Calculated properties

Crystal; Symmetry; Case; Theory; Result
tetragonal Cu₂LuO₄; #88; -; PBEsol; "D(E) averaged from about 0.4 eV below to about 0.4 eV above EF 0.396 states/eV per atom; spin polarisation near the Fermi level 28.73 %; largest normal-mode wavenumber at the simulation cell's Brillouin-zone center 639.5 cm⁻¹; highest spin moment of any atom 0.243 μ_B"
chalcopyrite GeMgP₂; -; +0.8% uniaxial strain along [001]; LDA; average volume per atom 21.5 Å^3/atom
tetragonal AsPbTe₂Zr₂; #115; -; PBEsol; D(E) averaged from about 0.2 eV below to about 0.2 eV above EF 0.422 states/eV per atom
VTaGe4; C2/m; at 20 GPa; HSE06; lowest zone-center optical phonon frequency (negative if imaginary) 161.2 cm⁻¹
LiZnPO4; I-4; -; PBEsol; enthalpy of formation -2.21 eV atom⁻¹
tetragonal BaCa₃Pd; #107; -; PET-OMat-S (machine-learned potential); "isotropic shear modulus μ (Hill approximation) 10.31 GPa; E_VRH 25.85 GPa; C11 40.14 GPa; C12 12.27 GPa; C13 8.80 GPa; C33 23.62 GPa"
hexagonal Au₃CaGeSn; #187; -; HSE06; "D(E) averaged from about 0.2 eV below to about 0.2 eV above EF 0.371 states/eV per atom; C11 59.41 GPa; C12 86.03 GPa; C13 61.92 GPa; C33 149.5 GPa; C44 -4.38 GPa"
rhombohedral AuCa₂Pd₃; #166; -; MACE-MPA-0 (machine-learned potential); "C44 31.66 GPa; VRH Poisson's ratio 0.298; polycrystalline longitudinal sound velocity 3.931 km/s; polycrystalline shear wave velocity 2.109 km/s; Debye temperature (elastic) 258.7 K"